Computed values

PBE0 run on Ba4Hf3O10 (space group I4/mmm) finished: net magnetization = 0.00 μB/atom
r2SCAN+rVV10 run on orthorhombic cadmium chromate (space group No. 63) finished: net magnetization = 0.00 μB/atom
HSE run on SrHfO3 (space group Pnma) finished: net magnetization = 0.00 μB/atom
r²SCAN run on orthorhombic InMg2CuSe4 (space group No. 31) finished: net magnetization = 0.00 μB/atom